{"compound": "amorphous In-Ga-Zn oxide (In:Ga:Zn = 3:2:1)", "system": "In atom (bonded to 6 O at 2.09 to 2.23 Å), defect-free, quenched sample 4", "method": "r2SCAN with semicore states", "remark": "such values missed their lab check, which had only other elements; a learned potential made the glass", "quadrupole coupling C_Q of ¹¹⁵In [MHz]": -179}
{"compound": "a-In-Zn-O (cation ratio In:Zn = 5:1)", "system": "In atom (bonded to 5 O; 3.29 Å from the defect) at interstitial H (charge -1; as a hydroxyl; nearest metals In at 2.6 Å, In at 2.6 Å, In at 2.7 Å, Zn at 2.9 Å and In at 2.9 Å)", "method": "LAK on r2SCAN geometries", "remark": "such values missed their lab check, which had only other elements; a learned potential made the glass; it may ionize in a larger cell; metals trap two of the electrons, and in HSE06 such forms are almost never as stable as charge +1; includes a lasting rearrangement of the glass", "quadrupole coupling C_Q of ¹¹⁵In [MHz]": -179}
{"compound": "amorphous multicomponent oxide with In, Ga and Zn cations in a mole ratio of 2:1:2", "system": "In atom (with a share of the trapped electrons; neighbours O at 2.15, 2.19, 2.20 and 2.57 Å; nearest metal In at 2.93 Å; 1.46 Å from the defect) at an O vacancy (charge 0; the missing O was bonded to 2 In and 1 Ga; nearest metals In at 1.5 Å, In at 2.0 Å, Ga at 2.1 Å, Ga at 3.2 Å and Zn at 3.4 Å)", "method": "r²SCAN", "remark": "such values missed their lab check, which had only other elements; a learned potential made the glass; the sign means little, as η is near 1", "quadrupole coupling C_Q of ¹¹⁵In [MHz]": -236, "field-gradient asymmetry η": 0.95}
{"compound": "amorphous multicomponent oxide with In, Ga and Zn cations in a mole ratio of 10:1:1", "system": "In atom (bonded to 5 O and 1 H; to 5 O without the defect; 2.08 Å from the defect) at an O vacancy holding two H (charge 0; as two H on metals; the missing O was bonded to 2 Ga and 1 Zn; nearest metals Ga at 1.6 Å, Ga at 2.1 Å, Zn at 2.1 Å, Ga at 3.2 Å and In at 3.5 Å)", "method": "LAK on r2SCAN geometries", "remark": "such values missed their lab check, which had only other elements; a learned potential made the glass; includes a lasting rearrangement of the glass", "quadrupole coupling C_Q of ¹¹⁵In [MHz]": -225}
{"compound": "In2O3 (amorphous)", "system": "In atom (bonded to 6 O at 2.13 to 2.27 Å), defect-free, melt-quenched sample 5", "method": "r2SCAN with semicore states", "remark": "such values missed their lab check, which had only other elements; a learned potential made the glass", "quadrupole coupling C_Q of ¹¹⁵In [MHz]": 165}
{"compound": "a-In-Ga-O (cation ratio In:Ga = 3:1)", "system": "In atom (bonded to 6 O; 3.33 Å from the defect) at interstitial H (charge -1; as H on metal; nearest metals In at 1.8 Å, In at 1.9 Å, In at 2.9 Å, In at 3.2 Å and In at 3.3 Å)", "method": "HSE06 on r2SCAN geometries", "remark": "such values missed their lab check, which had only other elements; a learned potential made the glass; usually not the lowest form at this charge", "quadrupole coupling C_Q of ¹¹⁵In [MHz]": 129}
{"compound": "a-In-Ga-O (cation ratio In:Ga = 1:1)", "system": "In atom (with a share of the trapped electrons; neighbours O at 2.09, 2.11, 2.16 and 2.56 Å; nearest metal In at 2.79 Å; 4.7 Å from the defect) at interstitial H (charge -1; as a hydroxyl; nearest metals Ga at 2.6 Å, In at 2.7 Å, In at 2.9 Å, In at 2.9 Å and Ga at 2.9 Å)", "method": "r²SCAN", "remark": "such values missed their lab check, which had only other elements; a learned potential made the glass; metals trap two of the electrons, and in HSE06 such forms are almost never as stable as charge +1", "quadrupole coupling C_Q of ¹¹⁵In [MHz]": 135, "field-gradient asymmetry η": 0.43}
{"compound": "a-In-Ga-O (cation ratio In:Ga = 1:2)", "system": "In atom (bonded to 5 O at 2.06 to 2.46 Å), defect-free, melt-quenched sample 5", "method": "r2SCAN with semicore states", "remark": "such values missed their lab check, which had only other elements; a learned potential made the glass", "quadrupole coupling C_Q of ¹¹⁵In [MHz]": -91}